We ran rev-vdW-DF2 on the surface reaction AlH(CH3)2_ad → Al(CH3)2_ad + H_ad on Al-terminated Al3Ta(110) in the presence of 8.6 coadsorbed Cl per nm² (A = 1.4 nm²) (remark: the layer has a lower arrangement that the search missed; the surface itself rearranges; counts from the reactant's rearranged layer; may include a further rebuilding of the surface; the barrier may be too low, as DFT didn't follow the whole path) and found that its breaking Al-H bond distance at the TS is 2.42 Å, its TS imaginary mode frequency with a frozen slab (absolute value) is 329 1/cm, its q_Bader(ads) at the TS is -0.16 e and its change in forward activation energy on including zero-point energy is -0.05 eV.
When the reaction AlH(iPr-amd)* → Al(iPr-amd)* + H* on Al/Cu-terminated θ-CuAl2(101) (iPr-amd: N,N'-diisopropylacetamidinate) is calculated with rev-vdW-DF2, the breaking Al-H bond distance at the TS is 2.57 Å, the TS imaginary mode frequency with a frozen slab (absolute value) is 165 1/cm, the q_Bader(ads) at the TS is 0.30 e and the change in forward activation energy on including zero-point energy is -0.03 eV.
We ran rev-vdW-DF2 on the reaction AlH(Cp)* → Al(Cp)* + H* on Al-terminated NiAl(100) and found that its breaking Al-H bond distance at the TS is 2.78 Å, its TS imaginary mode frequency with a frozen slab (absolute value) is 550 1/cm, its q_Bader(ads) at the TS is -3.20 e and its change in forward activation energy on including zero-point energy is -0.08 eV.
When the reaction AlH2(iPr-amd)* → AlH(iPr-amd)* + H* on Al/Cu-terminated η2-CuAl(001) (axes b < c < a) (iPr-amd: N,N'-diisopropylacetamidinate) is calculated with rev-vdW-DF2, the breaking Al-H bond distance at the TS is 3.08 Å, the TS imaginary mode frequency with a frozen slab (absolute value) is 632 1/cm, the q_Bader(ads) at the TS is -0.98 e and the change in forward activation energy on including zero-point energy is -0.09 eV.